First-principles data

Calculations on HfTi6C2N5 [R3m] (-3.6% biaxial strain in the (0001) plane, other dimensions held) with PBEsol yield a DOS within ~0.4 eV of E_F of 0.301 states/eV per atom, a strain-induced change in total energy of 58.41 meV atom⁻¹ and an average in-plane stress (tensile positive) of -28.53 GPa.
With PBEsol, we obtain for copper gallium aluminum oxide (Cu₂GaAlO₄) [P2/m] (at the lattice parameters of Cu₂InAlO₄) a lowest optical phonon frequency at Γ (imaginary shown as negative) of 59.56 cm-1.
With MACE-MPA-0 (machine-learned potential), we obtain for W2TeO9 [Cmmm] a G_Hill of 98.23 GPa and a Hill Young's modulus E_H of 241.5 GPa.
With rVV10, we obtain for ScGe2GaTe5 [P3m1] (+1% biaxial strain in the (0001) plane) a theoretical band-gap energy of 0.00 eV.